We ran r2SCAN on Ag at the fcc Cu Σ27(115)[1-10] symmetric tilt grain boundary (most stable site, one solute atom per 1.00 nm²) and found that its nearest Cu neighbor distance of the Ag solute is 2.58 Å, its atoms-in-molecules (AIM) charge of the Ag solute atom is -0.12 e and its Voronoi volume of the Ag solute is 13.5 Å^3.